Simulation summary

HfAu4Zn3 (P4/mmm) / DFT (PBEsol) / lowest zone-centre optic mode frequency (negative when imaginary) 38.70 cm⁻¹
Pb3Sn2SeTe4 (R-3m), -0.8% equibiaxial strain in (11-20) / r2SCAN meta-GGA / lowest zone-centre optic mode frequency (negative when imaginary) -25.26 cm⁻¹
Cs2LaBiTe4 (P2/m) / r2SCAN+D4 / lowest zone-centre optic mode frequency (negative when imaginary) 30.68 cm⁻¹ / ε∞ (isotropic average) 7.180 / static refractive index n(0) averaged over directions 2.680
moissanite-6H (SiC), +3% equibiaxial strain in (11-20) / r2SCAN+D3(BJ) / lowest zone-centre optic mode frequency (negative when imaginary) 143.2 cm⁻¹ / ε∞ (isotropic average) 6.749 / static refractive index n(0) averaged over directions 2.598 [experiment: unstrained SiC (6H, P63mc): electronic permittivity = 6.52, refractive index = 2.7]
NaScCdH6 (P-6) / r2SCAN meta-GGA / lowest zone-centre optic mode frequency (negative when imaginary) 37.39 cm⁻¹
BaSeI (Immm) / DFT (PBEsol) / lowest zone-centre optic mode frequency (negative when imaginary) 37.18 cm⁻¹ / ε∞ (isotropic average) 4.358 / static refractive index n(0) averaged over directions 2.088
Na2ZnSnS4 (I-42m) / PET-OMAD-S+D3(BJ) (machine-learned potential) / lowest zone-centre optic mode frequency (negative when imaginary) 61.55 cm⁻¹
Al5P2As2Sb (R3m) / DFT (PBEsol) / lowest zone-centre optic mode frequency (negative when imaginary) 44.06 cm⁻¹